First-principles data

Calculations on GeAs4STe6 [P-3m1] with r2SCAN+rVV10 yield a lowest zone-center optical phonon frequency (negative if imaginary) of -43.62 1/cm. With HSE06, we obtain for cubic titanium(IV) carbide (+2% uniaxial deformation along [111]) a lowest zone-center optical phonon frequency (negative if imaginary) of 505.8 1/cm. Calculations on CV2 [P-3m1] with LDA yield a lowest zone-center optical phonon frequency (negative if imaginary) of 223.3 1/cm. With SevenNet-0 (machine-learned potential), we obtain for LiKMoO4 [I-4] a lowest zone-center optical phonon frequency (negative if imaginary) of 74.85 1/cm. Calculations on In7P2Sb5 [R3m] with PBEsol (remark: metallic, and in good metals electrons carry most of the heat; the lattice part leaves out scattering by electrons, so may be too high) yield a lowest zone-center optical phonon frequency (negative if imaginary) of 20.96 1/cm, an average κ_L at 300 K of 7.118 W/m-K, a lattice thermal conductivity perpendicular to the c axis at 300 K of 7.599 W/m-K, a c-axis κ_lat at 300 K of 6.156 W/m-K and an average lattice thermal conductivity of the isotopically pure crystal at 300 K of 7.146 W/m-K. With PBEsol, we obtain for CaPbScIn [F-43m] a lowest zone-center optical phonon frequency (negative if imaginary) of 97.18 1/cm. Calculations on NbAu4 [I4/m] (uniaxially strained by -2.4% along [001], zero transverse strain) with PET-OMat-S (machine-learned potential) yield a lowest zone-center optical phonon frequency (negative if imaginary) of 75.46 1/cm. With r2SCAN+rVV10, we obtain for GeBi4Te7 [P-3m1] (-2% biaxial strain in the (0001) plane) a lowest zone-center optical phonon frequency (negative if imaginary) of 13.23 1/cm. Calculations on NaMnCl3 (sodium manganese trichloride) [R-3] with r²SCAN yield a lowest zone-center optical phonon frequency (negative if imaginary) of 87.20 1/cm. With LDA, we obtain for Ag2CdGeSe2Te2 [C2] a lowest zone-center optical phonon frequency (negative if imaginary) of 30.08 1/cm. With HSE06, we obtain for SrN2 (strontium pernitride) [C2/c] a lowest zone-center optical phonon frequency (negative if imaginary) of 107.3 1/cm. With r²SCAN, we obtain for Cd3Al3Bi3SeS2 [Cm] a lowest zone-center optical phonon frequency (negative if imaginary) of 39.36 1/cm. With LDA, we obtain for IrRhZnAl [F-43m] (-2.4% equibiaxial strain in (110)) a lowest zone-center optical phonon frequency (negative if imaginary) of 180.5 1/cm. Calculations on Co4Cu5 [I4/mmm] (using the Co4Pt5 cell parameters) with EAM (force field) yield a lowest zone-center optical phonon frequency (negative if imaginary) of 93.07 1/cm. Calculations on ScGe2TaO8 [I-4] with r²SCAN yield a lowest zone-center optical phonon frequency (negative if imaginary) of 147.3 1/cm. Calculations on Li2BaTe2 [I4/mmm] with PBEsol yield a lowest zone-center optical phonon frequency (negative if imaginary) of 61.97 1/cm. With HSE06, we obtain for In4GaP5 [I-4] (uniaxially strained by -4.5% along [100], zero transverse strain) a lowest zone-center optical phonon frequency (negative if imaginary) of 80.18 1/cm. With PBEsol, we obtain for SrCaAg2Ga2 [P-3m1] a lowest zone-center optical phonon frequency (negative if imaginary) of 65.04 1/cm. With r²SCAN, we obtain for CaAl2S4 (calcium thioaluminate) [P-42m] a lowest zone-center optical phonon frequency (negative if imaginary) of 99.19 1/cm. Calculations on NaSrIrH6 [F-43m] with PBEsol yield a lowest zone-center optical phonon frequency (negative if imaginary) of 133.7 1/cm, an average high-frequency dielectric constant of 3.842, a polarization-averaged long-wavelength refractive index of 1.960 and a Δn (n_e − n_o) of 0.000. Calculations on TiCuAl [Imma] with r²SCAN yield a lowest zone-center optical phonon frequency (negative if imaginary) of 123.3 1/cm. Calculations on TaSnSSe3 [P3m1] ([11-20]–[1-100] shear strain: +1.5%) with rVV10 yield a lowest zone-center optical phonon frequency (negative if imaginary) of 22.30 1/cm. With PBE0, we obtain for HgSiF6 (mercuric silicofluoride) [R-3] (using the HgGeF6 cell parameters) a lowest zone-center optical phonon frequency (negative if imaginary) of 68.71 1/cm. Calculations on VTa3Nb2C6 [P3m1] with PBEsol yield a lowest zone-center optical phonon frequency (negative if imaginary) of 87.47 1/cm. With PET-OMat-S (machine-learned potential), we obtain for chalcopyrite copper gallium ditelluride [I-42d] (+2% uniaxial deformation along [100]) a lowest zone-center optical phonon frequency (negative if imaginary) of 52.90 1/cm. With PBEsol, we obtain for YScAl2N4 [C2/m] (+2.4% biaxial strain in (010), no Poisson relaxation) a lowest zone-center optical phonon frequency (negative if imaginary) of 159.9 1/cm, an average high-frequency dielectric constant of 8.182 and a polarization-averaged long-wavelength refractive index of 2.860. With HSE06, we obtain for BaAu2Ga2 [I4/mmm] a lowest zone-center optical phonon frequency (negative if imaginary) of 56.20 1/cm. Calculations on NaAlS2 [P-4m2] with LDA yield a lowest zone-center optical phonon frequency (negative if imaginary) of 92.15 1/cm. With rVV10, we obtain for InGa7Se6S2 [P3m1] (+1% uniaxial deformation along [11-20]) a lowest zone-center optical phonon frequency (negative if imaginary) of 12.26 1/cm. With PBEsol, we obtain for MgLu2HfO6 [R-3] a lowest zone-center optical phonon frequency (negative if imaginary) of 109.3 1/cm, an average high-frequency dielectric constant of 4.171, a polarization-averaged long-wavelength refractive index of 2.042 and a Δn (n_e − n_o) of -0.251. With SevenNet-l3i5 (machine-learned potential), we obtain for Ga2SiSe [I-42d] a lowest zone-center optical phonon frequency (negative if imaginary) of 67.39 1/cm. Calculations on CsRbCd2As2 [P-3m1] with PBEsol yield a lowest zone-center optical phonon frequency (negative if imaginary) of 37.64 1/cm.